Simulation summary

gas-phase reaction NiCl2(OH2) → NiCl2 + H2O / a collision-limit estimate on PBE0-D3(BJ) (remark: not checked against measurements) / log10 of the upper-bound first-order rate constant (s⁻¹) in the high-pressure limit at 200 °C: 7.6 / log10 of the upper-bound first-order rate constant (s⁻¹) in the high-pressure limit at 300 °C: 9.0 / log10 of the upper-bound first-order rate constant (s⁻¹) in the high-pressure limit at 400 °C: 10.0
gas-phase reaction BCl2(NiPr2) → BCl2 + NiPr2 / a collision-limit estimate on PBE0-D3(BJ) (remark: not checked against measurements) / log10 of the upper-bound first-order rate constant (s⁻¹) in the high-pressure limit at 200 °C: -33.6 / log10 of the upper-bound first-order rate constant (s⁻¹) in the high-pressure limit at 300 °C: -24.1 / log10 of the upper-bound first-order rate constant (s⁻¹) in the high-pressure limit at 400 °C: -17.5
gas-phase reaction Mn(SiH3)(CO)5 → Mn(CO)5 + SiH3 / a collision-limit estimate on ωB97M-V//PBE0-D3(BJ) (remark: not checked against measurements) / log10 of the upper-bound first-order rate constant (s⁻¹) in the high-pressure limit at 200 °C: -11.1 / log10 of the upper-bound first-order rate constant (s⁻¹) in the high-pressure limit at 300 °C: -6.1 / log10 of the upper-bound first-order rate constant (s⁻¹) in the high-pressure limit at 400 °C: -2.5
the gas-phase reaction Si(iBu)(NMe2)3 → Si(NMe2)3 + iBu / a collision-limit estimate on ωB97M-V//PBE0-D3(BJ) (remark: not checked against measurements) / log10 of the upper-bound first-order rate constant (s⁻¹) in the high-pressure limit at 200 °C: -20.5 / log10 of the upper-bound first-order rate constant (s⁻¹) in the high-pressure limit at 300 °C: -13.2 / log10 of the upper-bound first-order rate constant (s⁻¹) in the high-pressure limit at 400 °C: -8.0
gas-phase reaction GaCl3(C2H4) → GaCl3 + C2H4 / a collision-limit estimate on PBE0-D3(BJ) (remark: not checked against measurements) / log10 of the upper-bound first-order rate constant (s⁻¹) in the high-pressure limit at 200 °C: 11.7 / log10 of the upper-bound first-order rate constant (s⁻¹) in the high-pressure limit at 300 °C: 12.6
gas-phase reaction La(NiPr2)3 → La(NiPr2)2 + NiPr2 / a collision-limit estimate on ωB97M-V//PBE0-D3(BJ) (remark: not checked against measurements) / log10 of the upper-bound first-order rate constant (s⁻¹) in the high-pressure limit at 200 °C: -20.0 / log10 of the upper-bound first-order rate constant (s⁻¹) in the high-pressure limit at 300 °C: -12.9 / log10 of the upper-bound first-order rate constant (s⁻¹) in the high-pressure limit at 400 °C: -7.9
gas-phase reaction Cr(CO)6 → Cr(CO)5 + CO / a collision-limit estimate on CCSD(T)//PBE0-D3(BJ) (remark: not checked against measurements) / log10 of the upper-bound first-order rate constant (s⁻¹) in the high-pressure limit at 200 °C: -0.6 / log10 of the upper-bound first-order rate constant (s⁻¹) in the high-pressure limit at 300 °C: 2.8 / log10 of the upper-bound first-order rate constant (s⁻¹) in the high-pressure limit at 400 °C: 5.2
gas-phase reaction AlEt3(NHMe2) → AlEt3 + HNMe2 / a collision-limit estimate on PBE0-D3(BJ) (remark: not checked against measurements) / log10 of the upper-bound first-order rate constant (s⁻¹) in the high-pressure limit at 200 °C: 6.4 / log10 of the upper-bound first-order rate constant (s⁻¹) in the high-pressure limit at 300 °C: 8.5 / log10 of the upper-bound first-order rate constant (s⁻¹) in the high-pressure limit at 400 °C: 10.0
gas-phase reaction SiCl(OiPr)3 → Si(OiPr)3 + Cl / a collision-limit estimate on PBE0-D3(BJ) (remark: not checked against measurements) / log10 of the upper-bound first-order rate constant (s⁻¹) in the high-pressure limit at 200 °C: -37.0 / log10 of the upper-bound first-order rate constant (s⁻¹) in the high-pressure limit at 300 °C: -27.5 / log10 of the upper-bound first-order rate constant (s⁻¹) in the high-pressure limit at 400 °C: -20.8
gas-phase reaction Hf(OMe)3(OSiMe3) → Hf(OMe)3 + OSiMe3 / a collision-limit estimate on CCSD(T)//PBE0-D3(BJ) (remark: not checked against measurements) / log10 of the upper-bound first-order rate constant (s⁻¹) in the high-pressure limit at 200 °C: -42.8 / log10 of the upper-bound first-order rate constant (s⁻¹) in the high-pressure limit at 300 °C: -31.6 / log10 of the upper-bound first-order rate constant (s⁻¹) in the high-pressure limit at 400 °C: -23.6
gas-phase reaction OsO → Os + O / a collision-limit estimate on PBE0-D3(BJ) (remark: not checked against measurements; spin-orbit coupling is treated only roughly; a ground state's spin is unsure) / log10 of the upper-bound first-order rate constant (s⁻¹) in the high-pressure limit at 200 °C: -38.9 / log10 of the upper-bound first-order rate constant (s⁻¹) in the high-pressure limit at 300 °C: -29.4 / log10 of the upper-bound first-order rate constant (s⁻¹) in the high-pressure limit at 400 °C: -22.6
gas-phase reaction PMe2(SH) → PMe2 + SH / a collision-limit estimate on PBE0-D3(BJ) (remark: not checked against measurements) / log10 of the upper-bound first-order rate constant (s⁻¹) in the high-pressure limit at 200 °C: -14.2 / log10 of the upper-bound first-order rate constant (s⁻¹) in the high-pressure limit at 300 °C: -8.6 / log10 of the upper-bound first-order rate constant (s⁻¹) in the high-pressure limit at 400 °C: -4.7
the gas-phase reaction SnF3 → SnF2 + F / a collision-limit estimate on ωB97M(2)//PBE0-D3(BJ) (remark: not checked against measurements) / log10 of the upper-bound first-order rate constant (s⁻¹) in the high-pressure limit at 200 °C: -11.1 / log10 of the upper-bound first-order rate constant (s⁻¹) in the high-pressure limit at 300 °C: -6.3 / log10 of the upper-bound first-order rate constant (s⁻¹) in the high-pressure limit at 400 °C: -2.9
gas-phase reaction InH2(NEt2) → InH(NEt2) + H / a collision-limit estimate on PBE0-D3(BJ) (remark: not checked against measurements) / log10 of the upper-bound first-order rate constant (s⁻¹) in the high-pressure limit at 200 °C: -14.9 / log10 of the upper-bound first-order rate constant (s⁻¹) in the high-pressure limit at 300 °C: -9.4 / log10 of the upper-bound first-order rate constant (s⁻¹) in the high-pressure limit at 400 °C: -5.5
gas-phase reaction Co(MeCp)(chd) → Co(MeCp) + chd, chd: 1,3-cyclohexadiene / a collision-limit estimate on PBE0-D3(BJ) (remark: not checked against measurements) / log10 of the upper-bound first-order rate constant (s⁻¹) in the high-pressure limit at 200 °C: -5.9 / log10 of the upper-bound first-order rate constant (s⁻¹) in the high-pressure limit at 300 °C: -1.3 / log10 of the upper-bound first-order rate constant (s⁻¹) in the high-pressure limit at 400 °C: 2.0
gas-phase reaction AuMe(C2Me2) → AuMe + butyne, C2Me2: 2-butyne, butyne: 2-butyne / a collision-limit estimate on r2SCAN-D4//PBE0-D3(BJ) (remark: not checked against measurements) / log10 of the upper-bound first-order rate constant (s⁻¹) in the high-pressure limit at 200 °C: 3.1 / log10 of the upper-bound first-order rate constant (s⁻¹) in the high-pressure limit at 300 °C: 5.5 / log10 of the upper-bound first-order rate constant (s⁻¹) in the high-pressure limit at 400 °C: 7.1
gas-phase reaction Ir(allyl)(cod) → Ir(allyl) + cod, cod: 1,5-cyclooctadiene / a collision-limit estimate on PBE0-D3(BJ) (remark: not checked against measurements) / log10 of the upper-bound first-order rate constant (s⁻¹) in the high-pressure limit at 200 °C: -22.8 / log10 of the upper-bound first-order rate constant (s⁻¹) in the high-pressure limit at 300 °C: -15.4 / log10 of the upper-bound first-order rate constant (s⁻¹) in the high-pressure limit at 400 °C: -10.1
gas-phase reaction HfCl3(O2CH) → HfCl3 + O2CH / a collision-limit estimate on PBE0-D3(BJ) (remark: not checked against measurements) / log10 of the upper-bound first-order rate constant (s⁻¹) in the high-pressure limit at 200 °C: -37.6 / log10 of the upper-bound first-order rate constant (s⁻¹) in the high-pressure limit at 300 °C: -27.7 / log10 of the upper-bound first-order rate constant (s⁻¹) in the high-pressure limit at 400 °C: -20.8
gas-phase reaction PEtCl2 → PCl2 + Et / a collision-limit estimate on CCSD(T)//PBE0-D3(BJ) (remark: not checked against measurements) / log10 of the upper-bound first-order rate constant (s⁻¹) in the high-pressure limit at 200 °C: -11.6 / log10 of the upper-bound first-order rate constant (s⁻¹) in the high-pressure limit at 300 °C: -6.1 / log10 of the upper-bound first-order rate constant (s⁻¹) in the high-pressure limit at 400 °C: -2.3
gas-phase reaction AsH2(tBu) → AsH(tBu) + H / a collision-limit estimate on CCSD(T)//PBE0-D3(BJ) (remark: not checked against measurements) / log10 of the upper-bound first-order rate constant (s⁻¹) in the high-pressure limit at 200 °C: -17.3 / log10 of the upper-bound first-order rate constant (s⁻¹) in the high-pressure limit at 300 °C: -11.3 / log10 of the upper-bound first-order rate constant (s⁻¹) in the high-pressure limit at 400 °C: -7.1
gas-phase reaction Fe(CO)4(PMe3) → Fe(CO)3(PMe3) + CO / a collision-limit estimate on PBE0-D3(BJ) (remark: not checked against measurements; a ground state's spin is unsure) / log10 of the upper-bound first-order rate constant (s⁻¹) in the high-pressure limit at 200 °C: 0.6 / log10 of the upper-bound first-order rate constant (s⁻¹) in the high-pressure limit at 300 °C: 4.0 / log10 of the upper-bound first-order rate constant (s⁻¹) in the high-pressure limit at 400 °C: 6.4
gas-phase reaction Ta(NEt)Me3 → Ta(NEt)Me2 + Me / a collision-limit estimate on ωB97M(2)//PBE0-D3(BJ) (remark: not checked against measurements) / log10 of the upper-bound first-order rate constant (s⁻¹) in the high-pressure limit at 200 °C: -19.9 / log10 of the upper-bound first-order rate constant (s⁻¹) in the high-pressure limit at 300 °C: -13.3 / log10 of the upper-bound first-order rate constant (s⁻¹) in the high-pressure limit at 400 °C: -8.7
gas-phase reaction Sn(allyl)Cl3 → SnCl3 + allyl / a collision-limit estimate on CCSD(T)//PBE0-D3(BJ) (remark: not checked against measurements; the program warned about an electronic state) / log10 of the upper-bound first-order rate constant (s⁻¹) in the high-pressure limit at 200 °C: -6.5 / log10 of the upper-bound first-order rate constant (s⁻¹) in the high-pressure limit at 300 °C: -2.1 / log10 of the upper-bound first-order rate constant (s⁻¹) in the high-pressure limit at 400 °C: 1.0
gas-phase reaction Si(CH2Ph)(NMe2)3 → Si(NMe2)3 + CH2Ph / a collision-limit estimate on ωB97M-V//PBE0-D3(BJ) (remark: not checked against measurements) / log10 of the upper-bound first-order rate constant (s⁻¹) in the high-pressure limit at 200 °C: -17.5 / log10 of the upper-bound first-order rate constant (s⁻¹) in the high-pressure limit at 300 °C: -10.8 / log10 of the upper-bound first-order rate constant (s⁻¹) in the high-pressure limit at 400 °C: -6.1
the gas-phase reaction Ir(acac)(CO)2 → Ir(CO)2 + acac, acac: acetylacetonato / a collision-limit estimate on r2SCAN-D4//PBE0-D3(BJ) (remark: not checked against measurements; spin-orbit coupling is treated only roughly) / log10 of the upper-bound first-order rate constant (s⁻¹) in the high-pressure limit at 200 °C: -28.7 / log10 of the upper-bound first-order rate constant (s⁻¹) in the high-pressure limit at 300 °C: -20.1 / log10 of the upper-bound first-order rate constant (s⁻¹) in the high-pressure limit at 400 °C: -14.1
gas-phase reaction Ti(NH2)3(NMe2) → Ti(NH2)3 + NMe2 / a collision-limit estimate on ωB97M-V//PBE0-D3(BJ) (remark: not checked against measurements; unsure, as CCSD(T) disagrees) / log10 of the upper-bound first-order rate constant (s⁻¹) in the high-pressure limit at 200 °C: -13.3 / log10 of the upper-bound first-order rate constant (s⁻¹) in the high-pressure limit at 300 °C: -7.6 / log10 of the upper-bound first-order rate constant (s⁻¹) in the high-pressure limit at 400 °C: -3.7
gas-phase reaction GaMe(OH)2 → GaMe(OH) + OH / a collision-limit estimate on ωB97M-V//PBE0-D3(BJ) (remark: not checked against measurements) / log10 of the upper-bound first-order rate constant (s⁻¹) in the high-pressure limit at 200 °C: -29.6 / log10 of the upper-bound first-order rate constant (s⁻¹) in the high-pressure limit at 300 °C: -21.3 / log10 of the upper-bound first-order rate constant (s⁻¹) in the high-pressure limit at 400 °C: -15.4
the gas-phase reaction W(iBu)Cl5 → WCl5 + iBu / a collision-limit estimate on PBE0-D3(BJ) (remark: not checked against measurements; spin-orbit coupling is treated only roughly; at the collision or kT/h limit) / log10 of the upper-bound first-order rate constant (s⁻¹) in the high-pressure limit at 400 °C: 13.1
gas-phase reaction BiCl2(SMe) → BiCl2 + SMe / a collision-limit estimate on PBE0-D3(BJ) (remark: not checked against measurements) / log10 of the upper-bound first-order rate constant (s⁻¹) in the high-pressure limit at 200 °C: -5.3 / log10 of the upper-bound first-order rate constant (s⁻¹) in the high-pressure limit at 300 °C: -1.2 / log10 of the upper-bound first-order rate constant (s⁻¹) in the high-pressure limit at 400 °C: 1.8
gas-phase reaction AuMe(OH2) → AuMe + H2O / a collision-limit estimate on r2SCAN-D4//PBE0-D3(BJ) (remark: not checked against measurements) / log10 of the upper-bound first-order rate constant (s⁻¹) in the high-pressure limit at 200 °C: 8.2 / log10 of the upper-bound first-order rate constant (s⁻¹) in the high-pressure limit at 300 °C: 9.5 / log10 of the upper-bound first-order rate constant (s⁻¹) in the high-pressure limit at 400 °C: 10.4
gas-phase reaction Ag(hfac)(thf) → Ag(hfac) + THF, hfac: hexafluoroacetylacetonato, thf: tetrahydrofuran / a collision-limit estimate on CCSD(T)//PBE0-D3(BJ) (remark: not checked against measurements) / log10 of the upper-bound first-order rate constant (s⁻¹) in the high-pressure limit at 200 °C: 9.2 / log10 of the upper-bound first-order rate constant (s⁻¹) in the high-pressure limit at 300 °C: 10.9 / log10 of the upper-bound first-order rate constant (s⁻¹) in the high-pressure limit at 400 °C: 12.1
the gas-phase reaction Ti(NMe2)2(OiPr)2 → Ti(NMe2)2(OiPr) + OiPr / a collision-limit estimate on r2SCAN-D4//PBE0-D3(BJ) (remark: not checked against measurements) / log10 of the upper-bound first-order rate constant (s⁻¹) in the high-pressure limit at 200 °C: -27.0 / log10 of the upper-bound first-order rate constant (s⁻¹) in the high-pressure limit at 300 °C: -18.7 / log10 of the upper-bound first-order rate constant (s⁻¹) in the high-pressure limit at 400 °C: -12.8